DFT results

[SevenNet-l3i5 (machine-learned potential)] InAlO3 [R-3c]: compression modulus = 171 GPa
[GGA-PBE] AgCuHgI4 [P222]: compression modulus = 15 GPa